{"compound": "IGZO (InGaZnO4)", "space_group": "P2/m", "system": "complex of a missing In atom and a H interstitial defect (v_In–H_i), Ga and Zn ordered in rows, charge -2, on the In site with 6 O at 2.15 to 2.21 Å, atom: O with 1 H at 0.98 Å, 1 Zn at 2.03 Å and 2 In at 2.23 Å, 1.0 Å from the defect", "method": "r2SCAN ΔSCF", "remark": "such values missed their lab check", "O 1s binding energy shift with respect to the corresponding site in the pristine bulk [eV]": 1.23, "O 1s core-level shift with respect to the site-averaged pristine bulk value [eV]": 0.99, "O 1s initial-state CLS vs. the equivalent site in defect-free bulk [eV]": 0.41, "final-state term of the O 1s CLS (referenced to the equivalent site in the defect-free bulk) [eV]": 0.82}